First-principles data

When Zr5Ge4 (space group P63/mcm) is calculated with r2SCAN, the colour CIELAB (L*) is 76, the colour CIELAB (a*) is 0.00, the colour CIELAB (b*) is 6 and the colour CIELAB (C*) is 6.

When Ca3LaMg4 (space group P4/mmm) is calculated with r2SCAN, the resistivity times mean free path along worst axis is 23.3 ×10⁻¹⁶ Ω m² and the spin polarisation of current is -6 %.

We ran r2SCAN on CaIr2Ge4 (space group Pnma) and found that its nearest neighbours (Ir–Ge) is 2.52 Å and its nearest neighbours (Ca–Ge) is 2.92 Å.

When ZnFeSi2O6 (space group C2/c) is calculated with r²SCAN+U shifted to the HSE06 gap, the refractive index at 589 nm (at 8° from a) is 1.72, the refractive index at 589 nm (along b) is 1.73 and the refractive index at 589 nm (nearly perpendicular to the ab plane) is 1.77.

We ran r2SCAN on Fe7Ni5P4 (space group P1) and found that its magnetisation is 1.14 T and its spin polarisation at Fermi level is -41 %.

We ran r²SCAN+U on K2InPuCl6 (space group P21/c) and found that its electrons per atom (filled shells, K 3p) is 6.0, its band centre from the valence band top (filled shells, K 3p) is -12.99 eV, its electrons per atom (filled shells, In 5s) is 1.9, its band centre from the valence band top (filled shells, In 5s) is -2.18 eV, its electrons per atom (filled shells, In 5p) is 0.7 and its electrons per atom (filled shells, Pu 6d) is 1.8.

We ran r²SCAN+rVV10 on C16H14CuI2N2O5 (space group P-1) and found that its volume is 11 Å³/atom.

We ran r2SCAN on Sc8Ru2Ga (space group Imm2) and found that its interband ε2 (3 eV) is 16 and its interband ε2 (5 eV) is 6.6.

When Ca6PtP2 (space group P-62m) is calculated with r²SCAN+rVV10, the formation energy is -1.0 eV/atom.

We ran r2SCAN on Y2NiAl7 (space group I41md) and found that its formation energy is -0.5 eV/atom.

We ran r2SCAN on Y6ZnSe3S2 (space group C2/m) and found that its calculated band gap is 0.0 eV.

We ran r²SCAN+rVV10 on LiCl3 (space group P21/m) and found that its electron effective mass is 3.60 m_e.